Simulation summary

Compound & Symmetry & System & Method & Remark & Energy of the cheapest swap of two unlike atoms [eV] \\
\hline
wurtz-stannite HgAg2GeS4 & - & elements: metals & r²SCAN & - & 0.16 \\
Fe3Co4Al & Im-3m & elements: metals & r²SCAN & - & -0.21 \\
niobium aluminum carbide Nb3AlC2 & P6_3/mmc, #194 & - & r²SCAN & - & 3.25 \\
thallium lutetium telluride TlLuTe2 & R-3m, #166 & - & r²SCAN+rVV10 & - & 2.32 \\
FeCo4Ni4 & I4/mmm & elements: metals & r²SCAN & - & -0.03 \\
CdLi2GeS4 & Pmn2_1, #31 & - & HSE06 & - & 0.30 \\
Heusler SnFeCo2 & Fm-3m, #225 & - & r²SCAN & - & 0.90 \\
CrB-type IrTh & - & - & r²SCAN & another defect is cheaper & 6.45 \\
Mn2Fe3Al4 intermetallic & P-3m1, #164 & - & r²SCAN & - & 0.11 \\
LaNiCuSi2 & I-4m2 & - & r²SCAN & - & -0.17 \\
stannite Cu2CdSnS4 & I-42m & elements: metals & r²SCANh & - & 0.30 \\
wurtzite-derived orthorhombic zinc tin nitride & Pna2_1, #33 & - & r²SCAN & - & 1.14 \\
calcium aluminum silicide Ca3Al2Si2 & Immm, #71 & - & r²SCAN & - & 0.48 \\
ZrBaTeO6 & P312, #149 & elements: metals & r²SCAN & - & 0.31 \\
AgCuHgSnTe4 & I-4 & - & r²SCAN+rVV10 & - & 0.10 \\
Ti4VGe3 & I4/mcm & - & r²SCAN & - & 0.51 \\
CBTS & P3_121, #152 & elements: metals & r²SCAN+rVV10 & another defect is cheaper & 1.78 \\
AgGe3Te4 & Pm & - & r²SCAN & - & 0.15 \\
B2 CoTi & Pm-3m, #221 & - & r²SCAN & - & 2.48 \\
CaZn2As2 & P-3m1 & - & r²SCAN & - & 2.69 \\
iron cobalt phosphide FeCoP & Pnma, #62 & - & r²SCAN & - & 0.38 \\
scandium niobium nitride ScNbN2 & P6_3/mmc, #194 & - & r²SCAN & - & 2.14 \\
HoIr intermetallic & Pm-3m, #221 & - & r²SCAN & - & 4.78 \\
Cd5Te4S & P3m1, #156 & - & r²SCAN+rVV10 & - & 3.18 \\